Computed values

## YTiNbO<sub>6</sub>(031) surface in P2<sub>1</sub>/c
r2SCAN results
surface energy: 1.23 J/m2

## Co4Ga3Ge in Im-3m
r2SCAN, from the Fermi surface results
mean plasma frequency: 4.49 eV

## gallium antimonate in Cmmm
r2SCAN results
shear modulus G: 110 GPa
elastic modulus: 281 GPa

## U2Pt2In in P4/mbm
r2SCAN results
surface energy γ of the lowest-energy face in its most stable termination: 1.13 J/m2

## Pr<sub>3</sub>Si<sub>2</sub>(221) surface in P4/mbm
r2SCAN results
surface energy: 1.09 J/m2

## niobium monoxide(100) surface in Pm-3m
r2SCAN results
H adsorption energy (r2SCAN): -0.595 eV

## K<sub>4</sub>CdAs<sub>2</sub> in R-3m
HSE06 results
computed electronic band gap: 1.20 eV

## AgO2 in P42/mnm
r2SCAN results
formation energy from the elements: 0.27 eV/atom